Si dangling bond back-bonded to one Ge, one O and one Si near the interface of HfO₂/SiO₂ on Si₀.₇₅Ge₀.₂₅(001) pseudomorphically strained to Si, 0.6 Å into the Si0.75Ge0.25 from interface 1, the upper (001) face of Si0.75Ge0.25 against SiO2, total charge 0, reaction: Si-F + H2O → Si-OH + HF; HISS (remark: one path at one site in one model; not checked against measurements); energy of the final state relative to the neutral passivated site alone and H2O in the gas 0.37 eV